Calculated properties

Cd3ZnS3Te (11-20) (#160), 4.1 Å film / PBEsol+D3(BJ) / VBM depth below vacuum 5.30 eV
AlNbO4 (010) (#15), 5.0 Å film / r2SCAN+rVV10 / VBM depth below vacuum 7.09 eV
GaAl2AsSb2 (100) (#119), 10.6 Å film / TASK / VBM depth below vacuum 4.96 eV
In2AsSb (110) (#26), 11.6 Å film / HSE06 / VBM depth below vacuum 5.06 eV
SrAg2Te2 (C2/c), (010) surface, 8.8 Å film / r2SCAN / VBM depth below vacuum 3.94 eV
K2NaNbO4 (100) (#82), 5.7 Å film / HSE06 / VBM depth below vacuum 5.68 eV
CuBO2 (110) (#122), 6.1 Å film / HSE06 / VBM depth below vacuum 6.11 eV
PbSe (11-20) (#194), 8.4 Å film / PBEsol / VBM depth below vacuum 4.48 eV